Compound & System & Functional & Remark & Result \\
\hline
reaction H2* → 2 H* on Mo/N-terminated β-Mo2N(001) & - & optB88-vdW//rev-vdW-DF2 & not checked against measurements & reaction energy (each species adsorbed separately) -0.26 eV \\
clean Cu(111) surface & reaction CF3C2H4SH → C3H4F3S* + H* (by S-H scission), 0.88 nm² cell & rev-vdW-DF2//r²SCAN+rVV10 & not checked against measurements & reaction energy (from the separated reactants to the adsorbed products, with the surface annealed) -1.31 eV \\
Si0.5Ge0.5(100) (2×1) reconstruction with one Cl on each atom of the dimers & etch step (*Si)SiCl3 → *SiCl + SiCl2(g) (SiCl2 leaving; once the site has reacted with 2 HCl), 1.22 nm² cell & RPBE//r²SCAN+rVV10 & not checked against measurements; includes the strain of a crowded layer; one random arrangement of the alloy & reaction energy (to the adsorbed products, before desorption) 0.36 eV \\
the reaction H2* + O* → OH* + H* on Ru(0001) precovered with 11.8 O per nm² & 1.02 nm² cell & optB88-vdW//rev-vdW-DF2 & not checked against measurements; a stray imaginary mode, so a lower structure may lie near & reaction energy (each species adsorbed separately) -0.53 eV \\
a-Ta2O5 with a surface OH coverage of 4.7 per nm² & reaction O-H* + Ru(EtCp)(dmpd) → O-Ru(dmpd)* + EtCpH (Ru(EtCp)(dmpd) = (2,4-dimethylpentadienyl)(ethylcyclopentadienyl)ruthenium), 1.27 nm² cell & rev-vdW-DF2//r²SCAN+rVV10 & not checked against measurements; one patch of a glass that a learned potential made; the slab has a lower form & reaction energy (from the separated reactants to the adsorbed products) -0.61 eV; reaction energy (from the separated reactants to the separated products) 1.40 eV; desorption energy of the gaseous product 2.01 eV \\
LaAlO3 with an amorphous structure & reaction La-O + HF → La-F + H-O of one molecule with one La-O bond, at one 2.22 Å bond picked for a low product, with the attacked La bonded to 6 O, and the leaving O to 3 La at angles of 118° and 127° to the bond & r²SCAN+rVV10 & this method missed its lab check on reaction energies; a learned potential made the glass; other bonds change too; the search is unsure in glasses with a metal; the molecule falls apart with no barrier; the attacked bond doesn't fully break & reaction energy (from the free gas and the empty glass, negative if favourable) -2.62 eV \\
F/NH-terminated a-Si3N4 (4.3 F/nm², 4.3 NH/nm²) & etch step (*N)2SiF2 + HF(g) + HF(g) → (*N)SiF3 + *NH + HF(g) (HF breaking the Si-N back bond, with a second HF as the proton's relay; once the site has reacted with 1 HF), at the Si that starts bonded to F at 1.58, F at 1.58, N at 1.72 and N at 1.74 Å, whose 1.72 Å bond breaks, 1.16 nm² cell & rev-vdW-DF2//r²SCAN+rVV10 & not checked against measurements; its edge-sharing tetrahedra may be unusually reactive; one patch of a glass that a learned potential made; one site of one small amorphous model; the surface is metastable, as it has a lower form & reaction energy (from the separated reactants to the separated products) -0.90 eV; reaction energy (from the separated reactants to the adsorbed products, before desorption) -1.64 eV \\
IrCl(CO)2(ads) → IrCl(CO)(ads) + CO(ads) on Ir(111) & - & RPBE//rev-vdW-DF2 & this method puts whole depositions too far uphill & reaction energy (each species adsorbed separately) -0.35 eV \\